First-principles data

With PBE0, we obtain for the aluminum niobium oxide AlNbO4 (Pbcn) (+2.4% (001) biaxial strain) a calculated band gap of 4.88 eV.
With PBEsol, we obtain for CdB4Si (Pmmm) a density of states within about 0.2 eV of the Fermi level of 0.210 states/eV per atom.
With PBE, we obtain for Ga2Al2Sb3As (Amm2) (remark: doubtful: the gap is so narrow that the bands may be inverted) an electron effective mass of 0.03 m_e.
With PBE, we obtain for the tantalum tungsten nitride Ta5WN3 (Cm) (-2% (100) biaxial strain) a density of states within about 0.2 eV of the Fermi level of 0.435 states/eV per atom, an energy relative to the unstrained cell of 19.10 meV/atom and a mean in-plane stress, positive in tension of -11.51 GPa.
Calculations on Fe2Cr2O7 (C2/m) with PBE+U yield a lattice constant a of 5.943 Å, a lattice constant b of 8.749 Å, a lattice constant c of 5.185 Å and a β of the conventional cell of 98.00 °.
With PBE+D3(BJ), we obtain for the bismuth selenide BiSe (P21/c) a density of 8.072 g/cm³, a mean distance to the nearest neighbour of 2.755 Å, a lattice constant a of 5.845 Å, a lattice constant b of 6.887 Å, a lattice constant c of 8.284 Å and a β of the conventional cell of 134.7 °. Experimentally, BiSe (nevskite, P-3m1) has a density of 8.31 g/cm³ (from X-ray cell).
Calculations on the tantalum molybdenum sulfide TaMoS4 (P-6m2) (-2.4% (0001) biaxial strain) with PBE+D3(BJ) yield a volume of 17.3 Å³/atom.
Calculations on IrPt2Ni5Si8 (Pm) (-1.2% biaxial strain in the (001) plane) with PBEsol yield a calculated band gap of 0.00 eV.
Calculations on TiGeO4 (F-43m) (keeping the SiGeO4 lattice) with PBE yield a mean distance from the Ti site to its 4 nearest neighbours of 1.701 Å.
With GFN1-xTB (tight binding), we obtain for β-Sn (I41/amd) (+1.5% biaxial strain in the (001) plane) an energy relative to the unstrained cell of 8.345 meV/atom and a mean in-plane stress, positive in tension of 3.577 GPa.
With PBE0, we obtain for PbCl2-type BaI2 (+0.75% [100] uniaxial strain) a calculated band gap of 5.16 eV.
With PBE, we obtain for the neodymium nickel silicide Nd2Ni3Si2 (P21/c) a formation energy of -0.67 eV/atom.
Calculations on the tantalum molybdenum nitride TaMoN2 (P63/mmc) (+0.75% (10-10) biaxial strain) with r²SCAN yield a lattice constant c of 11.57 Å, a density of 11.99 g/cm³, a mean distance to the nearest neighbour of 2.200 Å, a shortest distance from Mo to its first shell of neighbours of 2.228 Å, a longest distance from Mo to its first shell of neighbours of 2.233 Å and a strain normal to the (10-10) plane of -0.425 %.
With LDA, we obtain for the copper tin oxide CuSnO2 (P4mm) a bulk modulus of 59 GPa.
Calculations on the Au-Cu-Sn compound Au2CuSn3 (C2/m) with PBE yield a density of states within about 0.4 eV of the Fermi level of 0.385 states/eV per atom.
Calculations on the magnesium cadmium selenide MgCd3Se4 (Amm2) (-1.5% [100] uniaxial strain) with revPBE yield a volume of 29.8 Å³/atom.